DFT results

ordered Ta0.5Nb0.5C (R-3m), under biaxial strain of +1.5% in the (0001) plane | PBE | electronic density of states near the Fermi level (within about 0.2 eV): 0.331 states/eV per atom | Fermi velocity averaged over the Fermi surface: 7.441 10⁵ m/s
ZrTe2 (zirconium ditelluride) (P-3m1), +1.5% biaxial strain in (0001), no Poisson relaxation | r2SCAN | electronic density of states near the Fermi level (within about 0.2 eV): 0.244 states/eV per atom | Fermi velocity averaged over the Fermi surface: 4.624 10⁵ m/s